Calculations on the aqueous cleavage of the Si-Si bond of Si(SiH3)(PH2)(OH)-SiH3 (a cluster model of silicon with phosphorus) by OH⁻ (extra explicit waters: 3, etchant: 1 M, mechanism: associative) with B3LYP-D4/C-PCM (remark: this method missed its lab check) yield a free energy difference at 25 °C between the two points that fix the ωB97M-V barrier (upper minus lower) of 70.6 kJ/mol.